r2SCAN+rVV10 predicts that tetragonal SnHg2Ag3CsAs4Se12 (P-42c) has a density of 5.70 g/cm³, an energy above competing phases of 0 meV/atom and a cohesive energy of 2.92 eV/atom.
r2SCAN meta-GGA gives tetragonal Ru4TaZr2Er (P4/mmm) a density of 11.30 g/cm³, an energy above competing phases of 21 meV/atom and a states at Fermi level of 0.23 per eV per atom.